Simulation summary

Formula & Symmetry & System & Method & Theoretical maximum bandgap in the neighbourhood of the Fermi energy [eV] & Theoretical highest occupied to lowest unoccupied eigenvalue gap [eV] \\
\hline
Mg$_2$CdZnTe$_4$ (magnesium cadmium zinc telluride) & Cm, no. 8 & Sb$_{Te}$ (next to 2 Cd, 1 Mg and 1 Zn), 1 in 16 & GGA-PBEsol & 1.014 & 0.000 \\
Cd$_3$ZnS$_3$Te & R3m, no. 160 & - & DD-r²SCANH & 1.940 & 1.940 \\